crystal; symmetry; case; theory; remark; result
(101) Al₄CuMo surface; P4/mmm, no. 123; d_slab = 10.1 Å; r²SCAN+SOC; -; density of states N(E) averaged over approximately E_F ± 0.2 eV 0.617 states/eV per atom
Cu₆PdPt; P4/mmm, no. 123; neutral Pd vacancy, 32 atoms per supercell, pure elements as reference; PBEsol; -; energy of formation 1.95 eV
LaPtAs; I41md; (110) surface, 8.9 Å film; r2SCAN; -; "mean nearest-neighbor separation 2.650 Å; vertical distance between the film's topmost and bottommost nuclei 7.558 Å; minimum distance between any two atoms 2.440 Å"
In₂ZnLa₃; P4/mmm, no. 123; -; PBEsol; -; "C33 66.24 GPa; C44 39.64 GPa; Poisson's ratio (Voigt–Reuss–Hill average) 0.306; aggregate compressional wave velocity V_P 3.431 km/s; polycrystalline shear wave velocity 1.812 km/s; Θ_D (elastic) 198.7 K"
(100) ordered In₀.₅Al₀.₅As₀.₅Sb₀.₅ surface; Pmmn, no. 59; d_slab = 7.5 Å; PBEsol; -; surface formation energy 0.47 J/m²
MnNiCu2; I-4m2; neutral Cu vacancy (site 2 of 2), 32-atom cell; PBEsol; -; "density of states N(E) averaged over approximately E_F ± 0.4 eV 0.512 states/eV per atom; degree of spin polarisation around E_F -0.83 %; net spin magnetic moment per cell 31.96 μB; largest single-site spin moment (m_max) 3.434 μB"
(100) Al₃V₅ surface; I4̄m2, no. 119; d_slab = 3.7 Å; HSEsol; -; work function φ 4.13 eV
Ga₃PtFe₂U₃; P6̄, no. 174; -; SOGGA; -; volume 16.3 Å³ per atom
Co5Se8; I-4m2; neutral O interstitial, 26-atom cell, Co-rich; LDA; doubtful: it includes the strain energy of another functional's geometry; energy of formation -0.53 eV
1T-HfTe2; P-3m1; Ir substituting for Hf, 1 in 9; optPBE-vdW; -; ΔE_sub 2.43 eV
(010) InAg₂Sr₂ surface; C2/c, no. 15; d_slab = 6.1 Å; PBEsol; -; surface formation energy 0.72 J/m²
InV₄Nb; F4̄3m, no. 216; neutral Nb vacancy, 24 atoms per supercell; SCAN+rVV10; -; density of states N(E) averaged over approximately E_F ± 0.4 eV 1.067 states/eV per atom